Simulation summary

As measured, SiO2 (phase not stated) has an electron affinity of 0.9 eV.
Task: estimate the DFT (LDA) result for the (001) surface of alpha-cristobalite SiO2 (P43212) (8.6 Å film).
Answer: electron affinity (EA) 4.54 eV

Task: estimate the DFT-PBE result for the (1 1 0) surface of CsRbPt3S4 (Fmm2, #42) (5.5 Å thick film).
Answer: electron affinity (EA) 3.07 eV

Task: estimate the HSE06@PBE result for the (11-20) surface of AlBAs2 (R3m, #160) (16.7 Å thick film).
Answer: electron affinity (EA) 4.08 eV

Measurements on GaSe (phase not stated) find an electron affinity of 3.35 eV.
Task: estimate the PBEsol+D3(BJ) result for an ultrathin sheet of 3R-GaSe (3 ML) (remark: doubtful).
Answer: electron affinity (EA) 3.88 eV

Task: estimate the DFT-HSE06 result for the (1 0 0) surface of In4GaPAs4 (I-4m2, #119) (6.3 Å thick film).
Answer: electron affinity (EA) 4.40 eV

When SnS2 (P-3m1) is measured, the electron affinity is 4.16 eV (single crystal, 300 K, slight surface contamination, possible band bending, XPS and IPES).
Q: What does DFT (LDA) give for an ultrathin sheet of 2H-SnS2 (number of layers: 1)?
A: The electron affinity (EA) is 5.42 eV.

Task: estimate the DFT-PBE result for the (10-10) surface of PbZnSSe (P63mc) (6.8 Å film).
Answer: electron affinity (EA) 3.37 eV

When V2O5 (Pmmn) is measured, the electron affinity is 6.46 eV.
Task: estimate the DFT-r2SCAN result for the (0 1 0) surface of V2O5 (Pmmn, #59) (5.8 Å thick film).
Answer: electron affinity (EA) 5.23 eV

Q: What does DFT-PBEsol give for the (11-20) surface of Ga3AsSb2 (P3m1, #156) (8.5 Å thick film)?
A: The electron affinity (EA) is 4.01 eV.

Q: What does DFT-PBEsol give for the (1 0 0) surface of TaPO5 (P4/nmm, #129) (6.5 Å thick film)?
A: The electron affinity (EA) is 5.10 eV.

Task: estimate the DFT-HSE06 result for the (1 0 0) surface of ZrTiO4 (I-4m2, #119) (9.7 Å thick film).
Answer: electron affinity (EA) 3.44 eV

Task: estimate the r2SCAN+D3(BJ) result for an ultrathin sheet of HfSSe (C2/m, #12) (number of layers: 1).
Answer: electron affinity (EA) 5.09 eV